Computed values

trigonal TeP2O6F2 in P-3, no. 147
functional: r²SCAN+rVV10
ΔEf: -2.1 eV per atom

LuTaO4 in C2/m
functional: DFT (PBEsol)
ΔEf: -3.2 eV per atom

Nb2MoCu in P4/mmm, neutral Cu-on-Nb antisite, 32-atom cell
functional: r²SCAN+D3(BJ)-ATM
D(E) averaged from about 0.4 eV below to about 0.4 eV above EF: 0.729 states/eV per atom

rhombohedral ZrNi3S3 in R-3, no. 148, Al-for-Ni substitution, 1 of 12 replaced
functional: vdW-DF
D(E) averaged from about 0.4 eV below to about 0.4 eV above EF: 0.620 states/eV per atom
spin polarisation in the vicinity of the Fermi level: -9.49 %
cell spin magnetic moment: 1.899 μ_B
maximum site-projected spin moment: 0.292 μ_B

orthorhombic ZrVMoGe2 in Pmc21, no. 26
functional: DFT (r2SCAN)
D(E) averaged from about 0.4 eV below to about 0.4 eV above EF: 0.685 states/eV per atom
G_Hill: 91.30 GPa
modulus of elasticity (Hill average): 232.4 GPa
energy of mixing ΔE_mix (reference states: V2MoGe2 and Zr2MoGe2, both in space group P4/mbm): 67.90 meV/atom
Poisson's ratio νH in the Hill approximation: 0.273
polycrystalline P-wave velocity: 6.100 km/s

orthorhombic Zn2Cl3Br in Pmm2, no. 25
functional: r²SCAN+D3(BJ)
a-axis length: 3.696 Å
b: 3.741 Å
cell length c: 10.80 Å

ScSb5Se3Te6 in Cm, sheet, 1 layer
functional: HSE06+D3
cleavage energy Ecl: 0.3 J m⁻²

monoclinic Ga2Se3 in C2/m, no. 12, two-dimensional structure, 1 layer thick
functional: r²SCAN+D3(BJ)
average nearest-neighbor distance ⟨dNN⟩: 2.398 Å
thickness between the outermost atoms: 4.307 Å
a-axis length: 3.690 Å
b: 10.12 Å

cubic Ni8N in Fm-3m, no. 225
functional: DFT-LDA
magnetization M: 0.3 μB/atom

InGa3Sb4 in R3m, neutral Sb vacancy (site 1 of 8), 48-atom cell
functional: DFT (PBEsol)
calculated electronic gap between occupied and empty levels: 0.000 eV

orthorhombic LaAsS in Pnma, no. 62, P-for-S substitution, 1 of 8 replaced
functional: PBEsol+SOC
remark: doubtful: the moment doesn't fit the electron count, so bands are partly filled on this k-mesh
cell spin magnetic moment: 0.870 μ_B
maximum site-projected spin moment: 0.194 μ_B
magnitude of the largest atomic orbital magnetic moment: 0.009 μ_B

monoclinic Pd3Ag2Sn in P2/m, no. 10, (001) surface plane, thickness t = 20.8 Å
functional: rev-vdW-DF2
work function φ: 4.9 eV

orthorhombic MgCd2S3 in Immm, no. 71, Br-for-S substitution (site 2 of 2), 1 of 15 replaced
functional: PET-OMat-S (machine-learned potential)
substitution energy: -0.1 eV

CuAl7 in P1, neutral Al vacancy (next to 10 Al and 2 Cu), 32-atom cell
functional: DFT (PBEsol)
D(E) averaged from about 0.4 eV below to about 0.4 eV above EF: 0.363 states/eV per atom

tetragonal Pt2AgSe4 in I41/amd, no. 141, Sb-for-Pt substitution, 1 of 8 replaced
functional: MS-PBEl
remark: doubtful: it includes the strain energy of another functional's geometry
substitution energy: 0.9 eV

KLi2As in Pmmn, Mn substituting for Li, 1 in 32
functional: r²SCAN+rVV10
remark: doubtful: the moment doesn't fit the electron count, so bands are partly filled on this k-mesh
cell spin magnetic moment: 4.25 μ_B
maximum site-projected spin moment: 4.014 μ_B